DFT results

Calculations on Li₄Cu₈GeSi₃ (Pm3̄m) with r²SCAN, for the best-conducting or the mean polarisation yield a lowest plasmon resonance energy (max-conductivity or avg. polarization) of 2.09 eV.

With r²SCAN+rVV10, for the best-conducting or the mean polarisation, we obtain for Ta₃NbN₆ (P6₃/mcm) a lowest plasmon resonance energy (max-conductivity or avg. polarization) of 1.05 eV.

With r²SCAN, for the best-conducting or the mean polarisation, we obtain for Sr₂LaO₃ (P3̄m1) a lowest plasmon resonance energy (max-conductivity or avg. polarization) of 2.10 eV.

Calculations on CuMg₂Se₆ (Pnnm) (wavelength: 555, thickness: 200) with r²SCAN+rVV10, for the best-conducting or the mean polarisation (remark: above a zero of ε1 at 0.71 eV that is too damped to count) yield a lowest plasmon resonance energy (max-conductivity or avg. polarization) of 18.53 eV.

Calculations on B2 WMo (Pm-3m) with r²SCAN, for the best-conducting or the mean polarisation (remark: above a zero of ε1 at 1.66 eV that is too damped to count) yield a lowest plasmon resonance energy (max-conductivity or avg. polarization) of 12.44 eV.

Calculations on Au10Ga2Al33N35 (P3m1) (wavelength: 555, thickness: 200) with PBEsol, for the best-conducting or the mean polarisation (remark: above a zero of ε1 at 1.41 eV that is too damped to count) yield a lowest plasmon resonance energy (max-conductivity or avg. polarization) of 11.13 eV.

With r²SCAN, for the best-conducting or the mean polarisation, we obtain for MnHf₂S₄ (Fd3̄m) (remark: above a zero of ε1 at 1.69 eV that is too damped to count) a lowest plasmon resonance energy (max-conductivity or avg. polarization) of 19.87 eV.

With r²SCAN, for the best-conducting or the mean polarisation, we obtain for Ba10Au5Al (Fmm2) (remark: above a zero of ε1 at 3.60 eV that is too damped to count) a lowest plasmon resonance energy (max-conductivity or avg. polarization) of 8.03 eV.

Calculations on Rb₃Cu₅Se₅ (Imm2) with r²SCAN+rVV10, for the best-conducting or the mean polarisation yield a lowest plasmon resonance energy (max-conductivity or avg. polarization) of 1.49 eV.

With r²SCAN, for the best-conducting or the mean polarisation, we obtain for BaLaThTe₃ (P3m1) (wavelength: 633, thickness: 10) (remark: above a zero of ε1 at 1.66 eV that is too damped to count) a lowest plasmon resonance energy (max-conductivity or avg. polarization) of 11.16 eV.

With r²SCAN, for the best-conducting or the mean polarisation, we obtain for Na₅Ba₂Te₂ (P4/nmm) (wavelength: 800, thickness: 10) a lowest plasmon resonance energy (max-conductivity or avg. polarization) of 2.18 eV.

With r²SCAN+rVV10, for the best-conducting or the mean polarisation, we obtain for Na₂PdSn (F4̄3m) (remark: above a zero of ε1 at 2.43 eV that is too damped to count) a lowest plasmon resonance energy (max-conductivity or avg. polarization) of 11.38 eV.